compound & space group & theory & result \\
\hline
LiTl2AlCl6 & Fm-3m, No. 225 & SevenNet-0 (machine-learned potential) & Voigt–Reuss–Hill shear modulus 10.77 GPa; aggregate Young's modulus Y (VRH) 28.35 GPa; elastic constant C11 38.92 GPa; elastic constant C12 19.15 GPa; elastic constant C44 11.40 GPa; ν_VRH 0.316 \\
Cd4HgS5 & I-4m2, No. 119 & SevenNet-l3i5 (machine-learned potential) & Voigt–Reuss–Hill shear modulus 15.23 GPa; aggregate Young's modulus Y (VRH) 41.67 GPa; elastic constant C11 77.77 GPa; elastic constant C12 33.86 GPa; elastic constant C13 46.53 GPa; elastic constant C33 64.00 GPa \\